Computed values

In₅N₂As₂Sb (space group Cm, no. 8) by PET-MAD-S 1.6 (machine-learned potential) → frequency of the lowest Γ-point optical mode (negative values denote imaginary frequencies) 41.84 cm-1
NbTaTi₂C₃ (space group R3m, no. 160) by PET-OMat-S (machine-learned potential) → frequency of the lowest Γ-point optical mode (negative values denote imaginary frequencies) 83.53 cm-1
Pd₄RuSc₅ (space group P4/mmm, no. 123) by DFT-PBEsol → frequency of the lowest Γ-point optical mode (negative values denote imaginary frequencies) 51.32 cm-1
Ta2NbRu2Cu (space group P4mm) by DFT-PBEsol → frequency of the lowest Γ-point optical mode (negative values denote imaginary frequencies) 76.93 cm-1
PtIrGe₂ (space group P2₁/m, no. 11) by DFT-PBEsol → frequency of the lowest Γ-point optical mode (negative values denote imaginary frequencies) 68.73 cm-1
Ga₄La₉ (space group I4/m, no. 87) by SevenNet-l3i5 (machine-learned potential) → frequency of the lowest Γ-point optical mode (negative values denote imaginary frequencies) 27.08 cm-1
WRu2Ga (space group P4/mmm) by DFT-PBEsol → frequency of the lowest Γ-point optical mode (negative values denote imaginary frequencies) 156.9 cm-1
RhBaTeO₆ (space group P312, no. 149) by MACE-MPA-0 (machine-learned potential) → frequency of the lowest Γ-point optical mode (negative values denote imaginary frequencies) 85.24 cm-1
Bi2Sb2Se3Te3 (space group P2/m) by rVV10 → frequency of the lowest Γ-point optical mode (negative values denote imaginary frequencies) 16.87 cm-1
IrLaGe (space group P6₃/mmc, no. 194) by DFT-PBEsol → frequency of the lowest Γ-point optical mode (negative values denote imaginary frequencies) 62.66 cm-1
Ta4WMn5 (space group P4/mmm) by PET-OMat-S (machine-learned potential) → frequency of the lowest Γ-point optical mode (negative values denote imaginary frequencies) 54.31 cm-1
Cu₄Au (space group Immm, no. 71) by EAM (force field) → frequency of the lowest Γ-point optical mode (negative values denote imaginary frequencies) 75.10 cm-1
CdAg₂SiS₃Se (space group Cm, no. 8) by MACE-MPA-0+D3(BJ) (machine-learned potential) → frequency of the lowest Γ-point optical mode (negative values denote imaginary frequencies) 25.69 cm-1
Cr₂W₆V₃ (space group C2/m, no. 12) by DFT-PBEsol → frequency of the lowest Γ-point optical mode (negative values denote imaginary frequencies) 62.78 cm-1
Zr5Ru (space group C2/m) by PET-OMat-S (machine-learned potential) → frequency of the lowest Γ-point optical mode (negative values denote imaginary frequencies) 80.43 cm-1
AlCuFeTi (space group F4̄3m, no. 216) by EAM (force field) → frequency of the lowest Γ-point optical mode (negative values denote imaginary frequencies) 184.1 cm-1
Pt₂CoHf (space group I4/mmm, no. 139) by DFT-PBEsol → frequency of the lowest Γ-point optical mode (negative values denote imaginary frequencies) 108.1 cm-1
Fe₄NbB₂ (space group Cmmm, no. 65) by DFT-PBEsol → frequency of the lowest Γ-point optical mode (negative values denote imaginary frequencies) 146.2 cm-1
In₂AuSc₃ (space group P4/mmm, no. 123) by PET-MAD-S 1.6 (machine-learned potential) → frequency of the lowest Γ-point optical mode (negative values denote imaginary frequencies) 56.14 cm-1
In₅P₂As₂Sb (space group Cm, no. 8) by MACE-MPA-0 (machine-learned potential) → frequency of the lowest Γ-point optical mode (negative values denote imaginary frequencies) 46.12 cm-1
Ga₄RhSc₅ (space group P4/mmm, no. 123) by DFT-PBEsol → frequency of the lowest Γ-point optical mode (negative values denote imaginary frequencies) 66.38 cm-1
Ga₂In₄Sr₃ (space group C2/m, no. 12) by DFT-PBEsol → frequency of the lowest Γ-point optical mode (negative values denote imaginary frequencies) 37.18 cm-1
CrCo5Ga4 (space group P4/mmm) by DFT-r2SCAN → frequency of the lowest Γ-point optical mode (negative values denote imaginary frequencies) 83.50 cm-1
Nb₂Ti₂CN₃ (space group P4/mmm, no. 123) by MACE-MPA-0 (machine-learned potential) → frequency of the lowest Γ-point optical mode (negative values denote imaginary frequencies) 101.7 cm-1